Computed values

[PET-MAD-S 1.6 (machine-learned potential)] Zr2Nb3C2N3 in I4mm, -1.5% biaxial strain parallel to (100): E(ε) − E(0) = 6.863 meV per atom, ⟨σ_∥⟩ (tension positive) = -6.455 GPa
[DFT-PBEsol] ordered Hg0.2Zn0.8S in R3m, uniaxial strain ∥ [1-100]: +1%: E(ε) − E(0) = 0.435 meV per atom, axial stress under uniaxial loading (tensile positive) = 0.785 GPa
[DFT-r2SCAN] La2TiO5 in Pnma, uniaxial strain ∥ [100]: +1.6%: E(ε) − E(0) = 1.343 meV per atom, axial stress under uniaxial loading (tensile positive) = 1.899 GPa
[DFT-r2SCAN] wolframite-type scandium niobate in P2/c, -1% biaxial strain parallel to (001): E(ε) − E(0) = 2.590 meV per atom, ⟨σ_∥⟩ (tension positive) = -3.163 GPa
[DFT-PBE] PbSnSSe in Pmm2, under +1.5% shear between [010] and [100]: E(ε) − E(0) = 0.323 meV per atom, σ_shear = 0.243 GPa
[DFT-PBEsol] Ti6GaAs in P-6m2, -2% biaxial strain in the (0001) plane (remark: doubtful): E(ε) − E(0) = 11.90 meV per atom
[PET-OMat-S (machine-learned potential)] GeBi2Te4, sheet, +2% biaxial strain in its plane: E(ε) − E(0) = 4.288 meV per atom, average in-plane stress (tensile positive) = 1.439 N/m
[SevenNet-l3i5 (machine-learned potential)] MgPb4Se3Te2 in Cm, under +1.5% shear between [100] and [010]: E(ε) − E(0) = 0.265 meV per atom, σ_shear = 0.183 GPa
[PET-OMat-S (machine-learned potential)] ordered In0.5Ga0.5Sb in P3m1, uniaxial strain ∥ [11-20]: +1%: E(ε) − E(0) = 0.502 meV per atom, axial stress under uniaxial loading (tensile positive) = 0.515 GPa
[DFT-PBE] SrAl2HfO6 in Imm2, -4.5% uniaxial strain along [100]: E(ε) − E(0) = 18.73 meV per atom, axial stress under uniaxial loading (tensile positive) = -12.66 GPa
[SevenNet-l3i5 (machine-learned potential)] R-niobium pentoxide in C2/m, uniaxial strain ∥ [010]: +1%: E(ε) − E(0) = 0.856 meV per atom, axial stress under uniaxial loading (tensile positive) = 1.897 GPa
[DFT-r2SCAN] coesite (SiO2) in C2/c, +2.25% biaxial strain in the (001) plane (remark: doubtful): E(ε) − E(0) = 7.162 meV per atom